Computed values

According to PBE, indium titanium fluoride (InTiF4) (P-43m, cubic) has a largest local spin magnetic moment μ_spin of 0.898 Bohr magnetons.
At the optB88-vdW level, hcp Re (P63/mmc, hexagonal) shows a density of states within about 0.2 eV of the Fermi energy of 0.883 states/eV per atom and a mean Fermi speed of 5.504 10⁵ m/s.
According to MACE-MPA-0 (machine-learned potential), InGaScAlO6 (R3, rhombohedral) has an average volume per atom of 10.9 Å³/atom.
At the PBE level, Li2BiSbO4 (Pmma, orthorhombic) shows a hole eff. mass (directional harmonic avg.) of 0.550 mₑ.